Calculated properties

According to DFT (PBE), the (10-10) surface of CV₂ (P-3m1, No. 164) (film 5.0 angstroms in thickness) has a vacuum work function of 2.8 eV.
According to PBE+D3, a Cl substitutional on S in a sheet of SnSSe (doped with 14.3% chlorine) (remark: doubtful: the k-mesh, or the interpolation on it, may be too coarse) has a vacuum work function of 5.3 eV.
According to HSE06+D3(BJ), the (0001) surface of trigonal Te (film 7.9 angstroms in thickness) has a vacuum work function of 5.1 eV. As measured, Te (A8, P3121) has a work function of 4.73 eV (thermionic).
According to DFT (PBEsol), the (0001) surface of VGaSb (P3₁12, No. 151) (film 9.3 angstroms in thickness) has a vacuum work function of 4.2 eV.